Computed values

RbMnPuO6 in P312 | r2SCAN | site moments (Mn) 2.42 μB | site moments (Pu) 1.28 μB | site moments (O) -0.05 μB
Cl2Zn in I-42d | r²SCAN+rVV10 shifted to the HSE06 gap | onset of direct absorption at 1 per μm 5.62 eV | computed onset above band gap 0.03 eV | onset of direct absorption at 10 per μm 6.24 eV | direct absorption at 589 nm 0.00 per μm | efficiency of an ideal solar cell 0.5 μm thick by direct absorption 0.0 %
FeNiRhPd in Pmmm | r2SCAN | elastic constant (C11) 266 GPa | elastic constant (C12) 200 GPa | elastic constant (C13) 174 GPa | elastic constant (C22) 273 GPa | elastic constant (C23) 134 GPa | elastic constant (C33) 300 GPa
C2Cl5Pr4 in Immm | r2SCAN | field gradient Vzz (C) -2.30 ×10²¹ V/m² | field gradient's asymmetry (C) 0.25
Zr3PtAl3Si2 in P-62m | r2SCAN | states at Fermi level with spin-orbit coupling 0.63 per eV per atom | cohesive energy with spin-orbit coupling 5.52 eV/atom
Cu6S4Tl in I4/mmm | r2SCAN | colour CIELAB (L*) 61 | colour CIELAB (a*) 0.00 | colour CIELAB (b*) 2 | colour CIELAB (C*) 2
C11H12O3 in C2 | r²SCAN+SOC | valence spin splitting 0.00 meV | conduction spin splitting 0.00 meV
Zr6MoRh5 in Cmmm | r2SCAN | states at the Fermi level 0.65 per eV per atom
Au2Sn in Pnma | r2SCAN | computed band gap with spin-orbit coupling 0.00 eV
CaPd3Zn2 in P6/mmm | r2SCAN | elastic constant (C11) 164 GPa | elastic constant (C12) 66.9 GPa | elastic constant (C13) 82.1 GPa | elastic constant (C33) 213 GPa | elastic constant (C44) 50.0 GPa
Cl3PrSm in C2/m | r²SCAN+rVV10 shifted to the HSE06 gap | refractive index at long wavelengths 2.81 | electronic permittivity 7.92 | refractive index at 589 nm 2.11 | birefringence at long wavelengths 0.287 | birefringence at 589 nm 1.308 | onset of direct absorption at 1 per μm 1.12 eV
MoCr2Pt9 in P4/mmm | r2SCAN | states at Fermi level with spin-orbit coupling 1.01 per eV per atom
AgLa2Si3 in Imm2 | r2SCAN | colour CIELAB (L*) 74 | colour CIELAB (a*) 1 | colour CIELAB (b*) 1 | colour CIELAB (C*) 1
SSi3Te4Y8 in R-3m | r²SCAN+rVV10 | bulk modulus 70 GPa
AuO6PuRb2 in I4/mmm | r2SCAN | net moment 0.0 μB/atom
BrGaHgS in P3m1 | r²SCAN+rVV10 | distance to the next valence band 2.25 eV